At the HSE06 on r²SCAN geometries level, an H atom (neighbours Ga at 1.52 Å (which has 3 O); nearest O at 2.38 and 2.56 Å) at interstitial H (charge -1; as H on metal; nearest metals Ga at 1.5 Å, Ga at 2.8 Å, Ga at 3.0 Å, Ga at 3.3 Å and In at 3.4 Å) in amorphous indium gallium oxide with an atomic In:Ga ratio of 1:2 (remark: such values missed their lab check, which had only other elements; a learned potential made the glass; usually not the lowest form at this charge) shows a quadrupole coupling C_Q of ²H of 0.088 MHz and a field-gradient asymmetry η of 0.02. At the HSE06 on r²SCAN geometries level, an H atom (neighbours Ga at 1.67 Å (which has 3 O), Ga at 1.75 Å (3 O); nearest O at 2.66 and 2.69 Å) at an O vacancy holding one H (charge +1; as H on metal; the missing O was bonded to 3 Ga; nearest metals Ga at 1.9 Å, Ga at 2.2 Å, Ga at 2.5 Å, Ga at 3.4 Å and Ga at 3.4 Å) in amorphous indium gallium oxide with an atomic In:Ga ratio of 1:5 (remark: such values missed their lab check, which had only other elements; a learned potential made the glass; includes a lasting rearrangement of the glass) shows a quadrupole coupling C_Q of ²H of 0.086 MHz and a field-gradient asymmetry η of 0.19. At the LAK on r²SCAN geometries level, an H atom (of a hydroxyl; nearest O at 1.023 and 1.56 Å; its O has Ga at 1.98 Å (which has 4 O), Zn at 2.05 Å (4 O), In at 2.23 Å (6 O)) at interstitial H (charge +1; as a hydroxyl; nearest metals Zn at 2.4 Å, Ga at 2.5 Å, In at 2.6 Å, In at 2.8 Å and In at 2.9 Å) in amorphous In-Ga-Zn oxide (In:Ga:Zn = 4:1:1) (remark: such values missed their lab check, which had only other elements; a learned potential made the glass) shows a quadrupole coupling C_Q of ²H of 0.139 MHz and a field-gradient asymmetry η of 0.08. At the HSE06 on r²SCAN geometries level, an H atom (of a hydroxyl; nearest O at 1.000 and 1.56 Å; its O has Zn at 2.01 Å (which has 4 O), In at 2.08 Å (5 O), Zn at 2.30 Å (5 O)) at interstitial H (charge -1; as a hydroxyl; nearest metals Zn at 2.5 Å, Zn at 2.6 Å, In at 2.7 Å, In at 2.7 Å and In at 2.8 Å) in amorphous indium zinc oxide with an atomic In:Zn ratio of 5:1 (remark: such values missed their lab check, which had only other elements; a learned potential made the glass; it may ionize in a larger cell; metals trap two of the electrons, and in HSE06 such forms are almost never as stable as charge +1) shows a quadrupole coupling C_Q of ²H of 0.184 MHz and a field-gradient asymmetry η of 0.05. At the r2SCAN level, an H atom (neighbours Zn at 1.64 Å (which has 3 O), In at 2.24 Å (5 O); nearest O at 2.61 and 2.70 Å) at an O vacancy with one H 2.7 Å away (charge -1; as H on metal; the missing O was bonded to 1 In, 1 Ga and 1 Zn; the metals nearest to the vacant site are Ga at 1.6 Å, Zn at 1.7 Å, In at 2.3 Å, Zn at 3.2 Å and Zn at 3.7 Å) in amorphous mixed oxide of indium, gallium and zinc in the atomic proportions 5:1:6 (remark: such values missed their lab check, which had only other elements; a learned potential made the glass; it may ionize in a larger cell; metals trap two of the electrons, and in HSE06 such forms are almost never as stable as charge +1) shows a quadrupole coupling C_Q of ²H of 0.043 MHz and a field-gradient asymmetry η of 0.41. According to HSE06 on r²SCAN geometries, an H atom (neighbours Zn at 1.66 Å (which has 3 O), Ga at 1.74 Å (4 O); nearest O at 2.50 and 2.58 Å) at an O vacancy holding one H (charge -1; as H on metal; the missing O was bonded to 1 In, 1 Ga and 1 Zn; nearest metals In at 1.9 Å, Ga at 2.0 Å, Zn at 2.4 Å, In at 2.5 Å and Ga at 3.0 Å) in amorphous mixed oxide of indium, gallium and zinc in the atomic proportions 3:2:1 (remark: such values missed their lab check, which had only other elements; a learned potential made the glass; it may ionize in a larger cell; metals trap two of the electrons, and in HSE06 such forms are almost never as stable as charge +1; includes a lasting rearrangement of the glass) has a quadrupole coupling C_Q of ²H of 0.053 MHz and a field-gradient asymmetry η of 0.58. At the LAK on r²SCAN geometries level, an H atom (neighbours Zn at 1.68 Å (which has 3 O), In at 1.92 Å (5 O); nearest O at 2.70 and 2.81 Å) at an O vacancy holding one H (charge -1; as H on metal; the missing O was bonded to 2 In and 2 Zn; nearest metals Zn at 1.9 Å, In at 2.2 Å, In at 2.3 Å, Zn at 2.3 Å and Zn at 3.0 Å) in amorphous mixed oxide of indium, gallium and zinc in the atomic proportions 3:1:1 (remark: such values missed their lab check, which had only other elements; a learned potential made the glass; it may ionize in a larger cell; metals trap two of the electrons, and in HSE06 such forms are almost never as stable as charge +1) shows a quadrupole coupling C_Q of ²H of 0.069 MHz and a field-gradient asymmetry η of 0.15. At the LAK on r²SCAN geometries level, an H atom (neighbours Ga at 1.69 Å (which has 4 O), In at 2.12 Å (4 O), In at 2.34 Å (4 O); nearest O at 2.50 and 2.52 Å) at an O vacancy holding one H (charge +1; as H on metal; the missing O was bonded to 2 In and 1 Ga; nearest metals Ga at 1.7 Å, In at 2.2 Å, In at 2.3 Å, Ga at 3.0 Å and Zn at 3.1 Å) in amorphous InGaZnO4 of low density (4.75 g/cm³) (remark: such values missed their lab check, which had only other elements; a learned potential made the glass) shows a quadrupole coupling C_Q of ²H of 0.058 MHz and a field-gradient asymmetry η of 0.46. According to LAK on r²SCAN geometries, an H atom (of a hydroxyl; nearest O at 0.970 and 2.42 Å; its O has Ga at 1.88 Å (which has 5 O), Zn at 2.12 Å (4 O)) at interstitial H (charge +1; as a hydroxyl; nearest metals Ga at 2.4 Å, Zn at 2.7 Å, Ga at 2.8 Å, Zn at 2.8 Å and Ga at 3.4 Å) in amorphous gallium zinc oxide with an atomic Ga:Zn ratio of 1:1 (remark: such values missed their lab check, which had only other elements; a learned potential made the glass) has a quadrupole coupling C_Q of ²H of 0.286 MHz and a field-gradient asymmetry η of 0.06. According to HSE06 on r²SCAN geometries, an H atom (neighbours In at 1.81 Å (which has 4 O), In at 2.04 Å (5 O); nearest O at 2.36 and 2.86 Å; H at 2.17 Å) at an O vacancy holding two H (charge 0; as two H on metals; the missing O was bonded to 2 In and 2 Ga; nearest metals In at 1.9 Å, Ga at 2.1 Å, In at 2.1 Å, Ga at 2.9 Å and Ga at 3.4 Å) in amorphous In-Ga oxide (In:Ga = 2:1) (remark: such values missed their lab check, which had only other elements; a learned potential made the glass; includes a lasting rearrangement of the glass) has a quadrupole coupling C_Q of ²H of 0.064 MHz and a field-gradient asymmetry η of 0.10. According to r2SCAN, an H atom (of a hydroxyl; nearest O at 1.002 and 1.71 Å; its O has Ga at 1.89 Å (which has 4 O), Zn at 2.03 Å (4 O), Zn at 2.35 Å (3 O)) at interstitial H (charge -1; as a hydroxyl; nearest metals Ga at 2.5 Å, Zn at 2.5 Å, Zn at 2.5 Å, Zn at 2.6 Å and Ga at 2.7 Å) in amorphous gallium zinc oxide with an atomic Ga:Zn ratio of 2:1 (remark: such values missed their lab check, which had only other elements; a learned potential made the glass; metals trap two of the electrons; includes a lasting rearrangement of the glass) has a quadrupole coupling C_Q of ²H of 0.189 MHz and a field-gradient asymmetry η of 0.05. According to HSE06 on r²SCAN geometries, an H atom (neighbours Zn at 1.65 Å (which has 4 O), Zn at 1.68 Å (3 O); nearest O at 2.50 and 2.60 Å) at an O vacancy holding one H (charge -1; as H on metal; the missing O was bonded to 1 In and 3 Zn; nearest metals In at 1.6 Å, Zn at 2.0 Å, Zn at 2.0 Å, Zn at 2.2 Å and Zn at 3.1 Å) in amorphous mixed oxide of indium, gallium and zinc in the atomic proportions 2:1:3 (remark: such values missed their lab check, which had only other elements; a learned potential made the glass; it may ionize in a larger cell; metals trap two of the electrons, and in HSE06 such forms are almost never as stable as charge +1; the sign means little, as η is near 1) has a quadrupole coupling C_Q of ²H of 0.047 MHz and a field-gradient asymmetry η of 0.95. According to HSE06 on r²SCAN geometries, an H atom (neighbours Zn at 1.66 Å (which has 3 O), Zn at 1.71 Å (3 O); nearest O at 2.68 and 2.96 Å) at an O vacancy holding one H (charge +1; as H on metal; the missing O was bonded to 4 Zn; nearest metals Zn at 1.7 Å, Zn at 1.9 Å, Zn at 2.1 Å, Zn at 2.4 Å and Zn at 3.4 Å) in amorphous gallium zinc oxide with an atomic Ga:Zn ratio of 1:2 (remark: such values missed their lab check, which had only other elements; a learned potential made the glass) has a quadrupole coupling C_Q of ²H of 0.053 MHz and a field-gradient asymmetry η of 0.72.